Simulation summary

Q: What does revTPSS give for rhombohedral VNbCN (space group R3m) (remark: doubtful: it includes the strain energy of another functional's geometry)?
A: The energy of formation is -0.8 eV per atom.

Task: estimate the DFT-r2SCAN result for tetragonal Ba2TiSnO6 (space group P4/mmm) (remark: doubtful: it includes the strain energy of another functional's geometry).
Answer: energy of formation -2.9 eV per atom

Q: What does DFT-PBE give for tetragonal ZnSn2O3 (space group P4/nmm) (remark: doubtful: it includes the strain energy of another functional's geometry)?
A: The energy of formation is -1.2 eV per atom.

Task: estimate the DFT (LDA) result for α-Ti2O3.
Answer: energy of formation -3.3 eV per atom
As measured, Ti2O3 (R-3c) has a formation enthalpy of -367 kcal/mol (corundum).

Q: What does DFT-r2SCAN give for monoclinic ordered Mg2Zr0.5Ti0.5O4 (space group C2/m) (remark: doubtful: it includes the strain energy of another functional's geometry)?
A: The energy of formation is -3.2 eV per atom.

Task: estimate the DFT-r2SCAN result for rhombohedral Cs2LiLuCl6 (space group R-3m).
Answer: energy of formation -2.4 eV per atom

Q: What does rSCAN give for Si2GeSn (space group Pmm2) (remark: doubtful: it includes the strain energy of another functional's geometry)?
A: The energy of formation is 0.1 eV per atom.

Q: What does DFT-r2SCAN give for hexagonal Rb2CO3 (space group P6_3/mcm)?
A: The energy of formation is -1.8 eV per atom.
Experiment gives Rb2CO3 (P21/c) a formation enthalpy of -1136 kJ/mol, or -1.9623 eV/atom (298 K).

Q: What does PET-OMat-S (machine-learned potential) give for orthorhombic W2Co2CuAl3 (space group Pmmm) (remark: doubtful: it relaxed to a cell whose proportions differ from the given one's by over 8%)?
A: The energy of formation is 0.0 eV per atom.

Task: estimate the DFT (LDA) result for orthorhombic Pb2LaNbO6 (space group Pmm2).
Answer: energy of formation -2.5 eV per atom

Q: What does PET-OMAD-S (machine-learned potential) give for trigonal ZrSi5C6 (space group P3m1)?
A: The energy of formation is -0.1 eV per atom.

Q: What does RPBE give for hexagonal BaIn2P2 (space group P6_3/mmc)?
A: The energy of formation is -0.6 eV per atom.

Q: What does PET-OMat-S (machine-learned potential) give for hexagonal HfRuN2 (space group P-6m2)?
A: The energy of formation is -0.2 eV per atom.

Q: What does MACE-MPA-0 (machine-learned potential) give for orthorhombic Fe2MnPt3Ni2 (space group Pmmm)?
A: The energy of formation is -0.2 eV per atom.

Q: What does PBE+D3(BJ) give for NbMo2PtS8 (space group P-6m2)?
A: The energy of formation is -0.7 eV per atom.

Q: What does DFT-r2SCAN give for trigonal TiSiC2 (space group P3m1) (remark: doubtful: it includes the strain energy of another functional's geometry)?
A: The energy of formation is -0.3 eV per atom.